r²SCAN+D3(BJ) predicts that Zr2TaSe4STe in Cm has an average distance from Se to its 3 nearest neighbors of 2.657 Å and an average distance from S to its 3 nearest neighbors of 2.513 Å.
PBEsol+D3(BJ) predicts that a Mg-for-Zn substitution (Mg_Zn) (next to 3 S and 1 Te) in Zn3S2Te in R3m (on 1 of 12 sublattice sites) has a substitution energy of -1.50 eV.
HSE predicts that NiRu3Co4Si3Ge in Pm has a calculated Eg of 0.00 eV.
r²SCAN+D4 predicts that an InAl5As6(100) slab in C2 (6.1 Å thick) has an EA of 4.84 eV.